Simulation summary

A sheet of Mo2S3Te (-3% biaxial strain in its plane) was studied in GLLB-SC, where its calculated minimum direct band gap equals 2.023 eV. Within PET-MAD-S 1.6 (machine-learned potential), Ti$_{3}$Nb$_{2}$N$_{5}$ (Immm) is found to have an average volume per atom of 10.0 Å3/atom. Within CHGNet 0.3.0 (machine-learned potential), copper (Cu) (Fm$\bar{3}$m) is found to have a polycrystalline shear modulus in the Voigt-Reuss-Hill approximation of 31.09 GPa, a Hill-averaged Young's modulus of 87.95 GPa, a c$_{11}$ of 188.7 GPa, a c$_{12}$ of 161.8 GPa, a c$_{44}$ of 53.99 GPa and a Poisson's ratio (Hill) of 0.414. In experiments on it, the shear modulus is 48 GPa (bulk), the Young's modulus is 120 GPa (hard drawn), the C11 is 168.3 GPa (fcc), the C12 is 122 GPa (cubic, single crystal, 298 K, adiabatic), the C44 is 75.4 GPa (fcc) and the Poisson's ratio is 0.343 (annealed). ScInGa$_{2}$O$_{6}$ (R3) was studied in PBE (remark: doubtful), where its hole effective mass (harmonic mean over directions) equals 2.078 m0. Within PBEsol, Li$_{3}$Ni$_{3}$AgO$_{8}$ (R$\bar{3}$m) (+3% biaxial strain in the (0001) plane, other dimensions held) (remark: doubtful: the average over energy may be far from the value at the Fermi level itself, and can even change the other way) is found to have a density of states within about 0.4 eV of the Fermi energy of 0.514 states/eV per atom. Within PBEsol, cubic CuRh$_{2}$O$_{4}$ (at 3 GPa) (remark: doubtful: the average over energy may be far from the value at the Fermi level itself, and can even change the other way) is found to have a density of states within about 0.4 eV of the Fermi energy of 0.640 states/eV per atom and a spin polarization P close to the Fermi level of -26.91 %. Within r2SCAN, Pb2FeO3F (P4/nmm) is found to have a calculated band gap on the k-point mesh, which may exceed the true gap (0 if below 0.1 eV) of 1.68 eV. Within GLLB-SC, half-Heusler TiPtGe (F-43m) (+1.6% biaxial strain in the (001) plane, other dimensions held) is found to have a hole effective mass (harmonic mean over directions) of 0.593 m0. Within PBEsol, AuAgBr$_{2}$ (R3m) is found to have an average volume per atom of 28.4 Å3/atom. GaAlTe$_{3}$ (C2/m) was studied in SevenNet-0 (machine-learned potential), where its lowest ω$_{opt}$(Γ) (< 0 if imaginary) equals 13.08 cm^-1. Within r2SCAN, Ca$_{2}$Mg$_{2}$MnO$_{5}$ (R$\bar{3}$m) is found to have a largest single-site spin moment (m$_{max}$) of 4.510 μB. Within GW (G₀W₀@PBE), Li$_{2}$TaVO$_{6}$ (P4/m) is found to have a calculated E$_{g}$ of 1.60 eV.